Q: What does r2SCANh give for L-Mg2NF?
A: The calculated lowest direct bandgap is 3.697 eV.

Q: What does LAK give for WSb2 (space group Pa-3, #205)?
A: The V/N is 25.9 Å³/atom.